Task: estimate the HSE06 hybrid DFT result for Ba3Mn2O5 (Immm) (on the lattice of Ba3Cu2O5).
Answer: computed energy gap 0.0 eV

Task: estimate the r2SCAN meta-GGA result for Sc2CoRh3Sn2 intermetallic (Fmmm).
Answer: average volume per atom 16 Å³/atom

Task: estimate the DFT (PBEsol) result for Ir2CoNiAl4 intermetallic (P4mm).
Answer: polycrystalline transverse sound velocity 3.245 km/s and Debye characteristic temperature from elastic data 464.3 K

Task: estimate the DFT (PBEsol) result for the indium aluminum antimonide InAl5Sb6 (Pm) (+1% biaxial strain in the (001) plane).
Answer: maximum first-shell Sb–neighbour separation r_max 2.808 Å and lattice strain Δd/d0 of the (001) planes -0.575 %